ordered Cs0.5Rb0.5CaAs (P4mm, #99) / r2SCAN+rVV10 shifted to the HSE06 gap / static refractive index n(0) 2.38 / high-frequency relative permittivity 5.67 / refractive index at a wavelength of 589 nm 2.71 / static electronic birefringence 0.000 / birefringence (λ = 589 nm) 0.011 / direct absorption onset at α = 1 μm⁻¹ 2.48 eV
Cl8Cs3HgK3 (R-3m, #166) / r2SCAN+rVV10 / Cs 5p PDOS per atom integrated over occupied states 6.0 / Cs 5p-band center vs. VBM (occupied states) -6.38 eV / K 3p PDOS per atom integrated over occupied states 6.0 / K 3p-band center vs. VBM (occupied states) -11.29 eV / Hg 5d PDOS per atom integrated over occupied states 10 / Hg 5d-band center vs. VBM (occupied states) -4.66 eV
I2S2Ta (P-1, #2) / r2SCAN+rVV10 / formation energy from the elements -0.70 eV per atom
MgPd2Zn2 (C2/m, #12) / r2SCAN meta-GGA / mean atomic volume 14.7 Å3/atom